{"compound": "TiAl₃", "space_group": "R3̄m", "system": "neutral aluminum antisite on the titanium site, 36-atom host supercell, Ti-rich regime", "method": "r2SCAN meta-GGA", "defect formation energy [eV]": 0.03}
{"compound": "Hf₂Zr₂Co₂In₅", "space_group": "P2/m", "system": "neutral zirconium antisite on the cobalt site, 33-atom supercell, elemental reference states", "method": "r2SCAN+rVV10", "remark": "doubtful: it includes the strain energy of another functional's geometry", "defect formation energy [eV]": 3.18}
{"compound": "WMo3Cu2Al10", "space_group": "Cmmm", "system": "neutral Cu-on-Mo antisite (next to 12 Al), 32-atom cell, from the pure elements", "method": "r2SCAN meta-GGA", "defect formation energy [eV]": 1.73}
{"compound": "Ba₅Pd₂Bi", "space_group": "Fmmm", "system": "neutral palladium interstitial, 32-atom supercell, elemental reference states", "method": "DFT (PBEsol)", "defect formation energy [eV]": 0.03}
{"compound": "HfZr₂TiN₄", "space_group": "C2/m", "system": "neutral hafnium vacancy, 32-atom supercell, elemental reference states", "method": "PET-OMAD-S (machine-learned potential)", "defect formation energy [eV]": 3.48}
{"compound": "Sn3Ge3Si4", "space_group": "Cm", "system": "neutral Ge interstitial, 30-atom cell, from the pure elements", "method": "DFT (PBEsol)", "defect formation energy [eV]": 2.68}
{"compound": "tungstenite (WS₂)", "space_group": "P6₃/mmc", "system": "neutral interstitial argon, 24-atom host supercell, W-rich regime", "method": "r2SCAN+D3(BJ)", "defect formation energy [eV]": 3.54}
{"compound": "WMoSe₂Te₂", "space_group": "Pmm2", "system": "neutral tellurium vacancy (next to 3 Mo), 24-atom supercell, elemental reference states", "method": "r2SCAN+rVV10+SOC", "defect formation energy [eV]": 2.92}
{"compound": "NbCu₂", "space_group": "P6₃/mmc", "system": "neutral copper vacancy (site 2 of 2), 36-atom host supercell, Cu-rich regime", "method": "r2SCAN+SOC", "remark": "doubtful: it includes the strain energy of another functional's geometry", "defect formation energy [eV]": 1.79}
{"compound": "Cs₂CaCd₂Te₄", "space_group": "C2/m", "system": "neutral cadmium interstitial, 36-atom supercell, elemental reference states", "method": "r2SCAN+D3(BJ)-ATM", "remark": "doubtful: it includes the strain energy of another functional's geometry", "defect formation energy [eV]": 1.41}
{"compound": "CaPd₆In₆", "space_group": "C2/m", "system": "neutral calcium antisite on the indium site (6-fold site), 26-atom supercell, elemental reference states", "method": "r2SCAN meta-GGA", "defect formation energy [eV]": 0.19}
{"compound": "V₄Cr", "space_group": "R3̄m", "system": "neutral chromium vacancy, 35-atom host supercell, V-rich regime", "method": "vdW-DF2", "remark": "doubtful: it includes the strain energy of another functional's geometry", "defect formation energy [eV]": 2.05}
{"compound": "Ti₂SiAs₃", "space_group": "P4̄m2", "system": "neutral silicon vacancy, 24-atom supercell, elemental reference states", "method": "DFT (PBEsol)", "defect formation energy [eV]": 0.12}
{"compound": "ScGa₂AlN₄", "space_group": "Cmmm", "system": "neutral scandium vacancy, 32-atom supercell, elemental reference states", "method": "DFT (PBEsol)", "defect formation energy [eV]": 8.48}
{"compound": "WMo₂Se₃Te₃", "system": "neutral selenium antisite on the tellurium site (next to 2 Mo and 1 W) in a sheet, 27-atom supercell, elemental reference states", "method": "HSE06 hybrid DFT", "defect formation energy [eV]": -0.71}
{"compound": "MgScZr", "space_group": "P4/nmm", "system": "neutral Zr-on-Sc antisite, 24-atom cell, from the pure elements", "method": "HSE06 hybrid DFT", "remark": "doubtful: it includes the strain energy of another functional's geometry", "defect formation energy [eV]": 0.09}
{"compound": "orthorhombic Cd₂SnO₄", "system": "neutral cadmium interstitial, 28-atom supercell, elemental reference states", "method": "DFT (PBEsol)", "defect formation energy [eV]": 3.85}
{"compound": "ZrSn₂SSe₅", "space_group": "Cm", "system": "neutral sulfur antisite on the tin site (next to 2 S and 4 Se), 27-atom supercell, elemental reference states", "method": "SG4", "remark": "doubtful: it includes the strain energy of another functional's geometry", "defect formation energy [eV]": 2.28}
{"compound": "Sc₄AsS₃", "space_group": "I4/mmm", "system": "neutral scandium vacancy (next to 1 As and 5 S), 32-atom supercell, elemental reference states", "method": "PET-MAD-S 1.6 (machine-learned potential)", "defect formation energy [eV]": 1.59}
{"compound": "WCrB", "space_group": "Pnma", "system": "neutral tungsten vacancy, 24-atom supercell, elemental reference states", "method": "DFT (PBEsol)", "defect formation energy [eV]": 3.46}
{"compound": "Ag₂GaGeTe₄", "space_group": "I4̄", "system": "neutral germanium antisite on the silver site (site 1 of 2), 32-atom supercell, elemental reference states", "method": "r2SCAN+SOC", "remark": "doubtful: it includes the strain energy of another functional's geometry", "defect formation energy [eV]": 1.42}
{"compound": "PdTe", "space_group": "R3m", "system": "neutral tellurium vacancy, 30-atom host supercell, Te-rich regime", "method": "DFT (PBEsol)", "defect formation energy [eV]": 2.05}
{"compound": "CaYAgCu", "space_group": "F4̄3m", "system": "neutral calcium antisite on the yttrium site, 32-atom supercell, elemental reference states", "method": "PET-OMat-S (machine-learned potential)", "defect formation energy [eV]": 0.02}
{"compound": "Hf₆Zr₂N", "space_group": "Fm3̄m", "system": "neutral hafnium vacancy, 36-atom supercell, elemental reference states", "method": "PET-OMAD-S (machine-learned potential)", "defect formation energy [eV]": 2.59}
{"compound": "Y₈C₃NS₄", "space_group": "R3̄m", "system": "neutral sulfur vacancy (site 2 of 2), 32-atom supercell, elemental reference states", "method": "DFT (PBEsol)", "defect formation energy [eV]": 4.59}
{"compound": "Ti₅Nb₃C₂N₆", "space_group": "Pm", "system": "neutral carbon vacancy (next to 4 Nb and 2 Ti), 32-atom supercell, elemental reference states", "method": "AM05", "remark": "doubtful: it includes the strain energy of another functional's geometry", "defect formation energy [eV]": 0.62}
{"compound": "Mn₂SCl₂", "space_group": "C2/m", "system": "neutral manganese vacancy, 30-atom supercell, elemental reference states", "method": "DFT-LDA", "remark": "doubtful: it includes the strain energy of another functional's geometry", "defect formation energy [eV]": 1.40}
{"compound": "Ti3Pd4", "space_group": "R-3", "system": "neutral Ti-on-Pd antisite (14-fold site), 28-atom cell, Pd-rich", "method": "MACE-MPA-0 (machine-learned potential)", "defect formation energy [eV]": 2.28}
{"compound": "Hf2Sn2S5Se3", "space_group": "Pm", "system": "neutral Se vacancy (site 1 of 3), 24-atom cell, from the pure elements", "method": "HSE06+D3(BJ)", "remark": "doubtful: it includes the strain energy of another functional's geometry", "defect formation energy [eV]": 1.91}
{"compound": "ordered Ta₀.₅Nb₀.₅C", "space_group": "P1̄", "system": "neutral tantalum vacancy (site 2 of 2), 32-atom supercell, elemental reference states", "method": "r2SCAN+D3(BJ)-ATM+SOC", "remark": "doubtful: it includes the strain energy of another functional's geometry", "defect formation energy [eV]": 4.66}
{"compound": "In₃GaAl₄As₈", "space_group": "Cm", "system": "neutral gallium antisite on the arsenic site (site 2 of 8), 32-atom supercell, elemental reference states", "method": "DFT (PBEsol)", "remark": "doubtful", "defect formation energy [eV]": 2.07}
{"compound": "Ca₂CuZn₄Ge₃", "space_group": "P4̄m2", "system": "neutral germanium vacancy (4-fold site), 30-atom supercell, elemental reference states", "method": "r2SCAN meta-GGA", "defect formation energy [eV]": 1.35}